| Crystal | Symmetry | Case | Functional | Result |
|---|---|---|---|---|
| cubic strontium aluminum niobate | Fm-3m, no. 225 | (111) in-plane biaxial strain of +1% | DFT-PBEsol | energy relative to the unstrained cell 2.518 meV/atom; mean in-plane stress, positive in tension 3.700 GPa |
| tetragonal CuLa2LiO2S2 | P-4m2, no. 115 | (100) in-plane biaxial strain of +0.8% | r2SCAN+D4 | energy relative to the unstrained cell 1.115 meV/atom; mean in-plane stress, positive in tension 1.304 GPa |
| hexagonal CoMg2Sn | P63/mmc, no. 194 | ε_[11-20] = -1%, uniaxial | SevenNet-0 (machine-learned potential) | energy relative to the unstrained cell 0.399 meV/atom; uniaxial stress, positive in tension -0.696 GPa |
| monoclinic Cd5S3SeTe2Zn | Cm, no. 8 | (010) in-plane biaxial strain of -3% | Stillinger-Weber (force field) | energy relative to the unstrained cell 17.34 meV/atom; mean in-plane stress, positive in tension -3.472 GPa |